Simulation summary

[r2SCAN+SOC] Al₂Br₄HgPb [C2/m]: DOS within ~0.2 eV of E_F = 0.175 states/eV per atom